Computed values

ferroelectric Pca2_1 Hf0.5Zr0.5O2(001) film sandwiched between W(110) electrodes under short-circuit conditions, 8 cation planes, ordered alloy, bcc W strained to fit, abrupt single-domain slab, polarization taken from cubic fluorite, bottom to top, O interstitial sitting between cation planes 4 and 5 from the bottom, one per 79 Å², neutral cell by RPBE on r2SCAN+rVV10 geometries (remark: not checked against measurements) → oxygen insertion energy referenced to O2 at 0 K, uncorrected 1.89 eV